Calculated properties

Sr$_{2}$NI(0001) (R-3m) on a Be$_{2}$C(111) (Fm-3m) substrate / r²SCAN+rVV10 / work of separation: 0.212 J/m² / shortest distance across: 3.01 Å / interface dipole: 0.138 eV
Na(100) (Im3̄m) on a BaNiO₃(112̄0) (P6₃/mmc) substrate / r²SCAN+rVV10 (remark: this method failed a lab check: work of separation) / work of separation: 1.36 J/m²